Ca2Ta2O6F (Fd-3m); r2SCAN, from the Fermi surface; mean plasma energy ħω_p: 0.50 eV
LiNi6O7 (R-3), double counting: following, bands: r2scan, kelvin: 600; r2SCAN+DMFT at 600 K, paramagnetic, with an assumed rate for phonons; ρ(T = 600 K) calculated within DMFT: 359 μΩ·cm
CaSn4Te5 (I4/m), temperature: 600, bands: hse06, carriers: holes, doping: 19; strained cells' stresses (r2SCAN+rVV10); longitudinal modulus M passed to AMSET: 83 GPa
RhGa5 (I4/mcm); linear response in PBEsol; electron-phonon coupling constant λ: 0.69
B1 indium arsenide; r2SCAN; bulk modulus B0: 72 GPa; vs measured: bulk modulus 40.6 GPa (rock-salt, high-pressure phase, extrapolated to zero pressure, EDXD)
hP12-WB2 (P63/mmc); r2SCAN; enthalpy of formation: -0.3 eV per atom
niobium trifluoride (Pm-3m); G0W0 from r2SCAN; band narrowing at EF from r2SCAN to G0W0: 22 %; occupied quasiparticle bandwidth from one-shot GW on r2SCAN: 1.03 eV; Z(EF) from r2SCAN-based G0W0: 0.43
CoBO3 (R-3c); r2SCAN+U; net magnetic moment μ: 0.0 μB per atom
Si9As7 (P2/m), temperature: 300; Boltzmann equation in PET-MAD, on a structure that the potential relaxed and DFT didn't; κC/(κP + κC) at 300 K (phonon BTE, ML potential): 0.51 %; MLIP-BTE ratio of four-phonon to total scattering for heat-conducting modes at T = 300 K: 5.7 %; phonon mean-free-path at a normalised accumulated thermal conductivity of 0.5 at 300 K (Peierls–Boltzmann equation, ML interatomic potential): 179.6 nm; κ_lat (a axis, 300 K, MLIP-BTE): 11.04 W/m·K; BTE-calculated LTC along the b axis at 300 K using a machine-learning force field (MLFF): 40.31 W/m·K; lattice contribution to the c-axis thermal conductivity at 300 K from Boltzmann transport theory with a machine learning potential (MLP): 13.59 W/m·K
TiW (C2/m); r2SCAN; modulus of rigidity (G): 64 GPa; modulus of elasticity: 171 GPa
Ti3Ta6O14 (P-1); r2SCAN+U; bulk modulus B0: 168 GPa
YTiRuO6 (C2/m); r2SCAN; enthalpy of formation: -2.6 eV per atom
ZrNb2C3 (I4/mmm), spin-orbit: if heavy; anisotropic Eliashberg theory in r2SCAN; anisotropic Eliashberg Tc with the r2SCAN functional (incl. SOC correction, if any): 14.8 K
KCuTe2Se2 (P21); r2SCAN; ρ_calc: 4.77 g/cm^3; E_coh: 2.84 eV per atom
cubic ruthenium diselenide(110) surface; r2SCAN; surface energy: 1.4 J/m2
Ga2TeSeCl2 (P21); r2SCAN; ρ_calc: 4.07 g/cm^3; formation energy with respect to competing phases: 4 meV atom⁻¹; E_coh: 3.12 eV per atom
Zr6TiN6H2 (R3m); isotropic Eliashberg theory in r2SCAN; isotropic Eliashberg Tc: 5.4 K
ruthenium tetraphosphide(121) surface (P21/c); r2SCAN; work function: 5.1 eV
MoNS (P63/mmc); r2SCAN+rVV10; modulus of rigidity (G): 61 GPa; modulus of elasticity: 149 GPa
KMgCrO4F (Pna21); r2SCAN; modulus of rigidity (G): 28 GPa; modulus of elasticity: 69 GPa
Cd4BeTe5 (I-4m2); r2SCAN+rVV10; ρ_calc: 5.69 g/cm^3; formation energy with respect to competing phases: 40 meV atom⁻¹; E_coh: 2.64 eV per atom
Sr6Ni5O15 (R32), temperature: 300; HSE06; 4ph share of the total scattering rate of heat-carrying phonons at 300 K (HSE06 phonon BTE): 11.7 %; HSE06 BTE mean free path Λ50 at 50% thermal conductivity accumulation at 300 K: 15.2 nm
Pb2Te7O16 (C2); PBE0; average volume per atom: 18 Å³ per atom
Mg2HgSe3 (Cc); r2SCAN+rVV10; average volume per atom: 27 Å³ per atom